formula, case, theory, ⁶⁹Ga quadrupole coupling constant [MHz], Voronoi atomic spin population ρ [electrons]
GaN, "Ga antisite on the N site (Ga_N), charge +2, spin 1, about C3v symmetry, nucleus: Ga with 4 N at 1.92 to 1.95 Å, 5.01 Å from the atom with the most spin, mean of 6 alike", PBEsol on HSE06 geometries, -9.08, 0.009